DFT results

With DFT-PBEsol, we obtain for NaKTl2Br4 (Cmmm) an average ε∞ of 4.247 and a polarization-averaged long-wavelength refractive index of 2.061.